Ni3FePt4 (space group P4/mmm) was studied in PET-OMat-S (machine-learned potential), where its E$_{form}$ equals -0.1 eV per atom.